DFT results

- rutile TiO2 [P42/mnm], +2.4% uniaxial strain along [001], other dimensions held: HSEsol calculated E_gap 3.20 eV [measured: unstrained TiO2 (rutile, P42/mnm): band gap 3.0 eV]
- MoSe2, 2D slab, -1% biaxial strain in its plane: RPBE calculated E_gap 1.43 eV
- In2LiGe [F-43m]: GGA-PBE C11 26.34 GPa, C12 42.36 GPa, C44 3.42 GPa
- YSc2N3 [C2/m], +3% biaxial strain in the (100) plane: GGA-PBE strain energy per atom 27.28 meV per atom, direction-averaged in-plane stress σ_ip (positive for tension) 11.34 GPa
- Zn2InAlO5 [P63/mmc], +2% biaxial strain in the (0001) plane: r²SCAN (remark: without LO-TO splitting) highest optical phonon frequency at Γ 763 cm^-1
- Ba2TiSnO6 [P4/mmm], +1.2% uniaxial strain along [001]: SCAN calculated E_gap 2.87 eV
- InGaTe2 [R-3m]: GGA-PBEsol calculated E_gap 0.00 eV
- ordered NiSi0.25Ge0.75 [Pm], -1% biaxial strain in the (001) plane: GGA-PBE longest Ge bond length in the first coordination shell 2.818 Å, strain perpendicular to the (001) plane 1.081 %
- Ga3Al3NAs5 [Pm], -2.4% uniaxial strain along [001]: PET-MAD-S 1.6 (machine-learned potential) strain energy per atom 4.980 meV per atom, stress along the uniaxial loading direction (positive for tension) -3.252 GPa
- ordered Ga0.5Al0.5N [R3m]: GGA-PBEsol polycrystalline shear modulus in the Voigt-Reuss-Hill approximation 83.12 GPa, E_VRH 211.2 GPa, C11 313.1 GPa, C12 93.56 GPa, C13 37.05 GPa
- 8H-ZnS, -0.8% biaxial strain in the (0001) plane: PET-OMAD-S (machine-learned potential) strain energy per atom 1.209 meV per atom, direction-averaged in-plane stress σ_ip (positive for tension) -1.276 GPa
- Li4Ag2ZnSn [R3m]: GGA-PBEsol mean atomic volume 16.0 Å³ per atom